Calculated properties

r²SCAN+rVV10 shifted to the HSE06 gap run on BaAg2GeTeS3 (P1) finished: static index of refraction (electronic only) = 2.59, electronic dielectric constant = 6.69, n at 589 nm = 2.83, long-wavelength birefringence = 0.194, birefringence Δn at 589 nm = 0.307, threshold energy for direct absorption of 1 per micrometer = 2.33 eV
DFT-r2SCAN run on Ti2MnIr2ZnAl2 (P-4m2) finished: G = 108 GPa, tensile modulus = 275 GPa, Poisson's ratio σ = 0.27, ρ_calc = 9.83 g/cc, bulk modulus B = 203 GPa, elastic anisotropy index Aᵁ = 0.40
DFT-r2SCAN run on Rb5ErHfMo6O24 (R-3c) finished: volume per atom = 17.6 A^3/atom
r²SCAN+rVV10 run on CaLa2ZrAs4 (P2/m) finished: average net Bader charge per Ca atom = 1.40 e, average net Bader charge per La atom = 1.63 e, average net Bader charge per Zr atom = 1.83 e, average net Bader charge per As atom = -1.62 e
DFT-r2SCAN run on MnHf3Se6 (R-3) finished: shortest Mn–Se distance = 2.67 Å, shortest Hf–Se distance = 2.68 Å
DFT-r2SCAN run on Sc6NiPd5 (Immm) finished: wavelength of the dip in reflectivity = 430 nm, reflectance R(λ_dip) = 24 %
DFT-r2SCAN run on Ca3Ir (Pnma) finished: shortest Ca–Ir distance = 2.82 Å
DFT-r2SCAN run on HfRhAu2 (Cmcm) finished: ωp = 3.59 eV, square root of the mean-square Fermi velocity = 4.51 ×10⁵ m/s, ρ0λ product = 19.2 ×10⁻¹⁶ Ω m², minimum plasma frequency = 3.22 eV, maximum Drude plasma frequency = 4.14 eV, product of resistivity and electron mean free path along the most favourable axis = 15.1 ×10⁻¹⁶ Ω m²
DFT-r2SCAN run on Sr2MgPd3Sn4 (P-4m2) finished: volume-specific absorption cross-section σ_abs/V of a small sphere in H₂O (400–700 nm) = 33 μm²/μm³, volume-specific absorption cross-section σ_abs/V of a small sphere in H₂O (700–1350 nm) = 5.6 μm²/μm³
DFT-r2SCAN run on La2Pt2Ga (C2/c) finished: imaginary part of the interband dielectric function at 3 eV = 10, imaginary part of the interband dielectric function at 5 eV = 9.7
DFT-r2SCAN run on calcium magnesium oxide (Pnma) finished: conduction-band density-of-states effective mass = 0.45 m_e, electron effective density of states (Nc) at 300 K = 7.6e+18 cm^-3, ΔE to next CB = 0.17 eV, effective mass (holes) = 1.4 m_e, hole density-of-states effective mass = 4.0 m_e, valence-band effective DOS at 300 K = 2e+20 cm^-3
DFT-r2SCAN run on MnRu3 (P6_3/mmc) finished: theoretical bandgap = 0.00 eV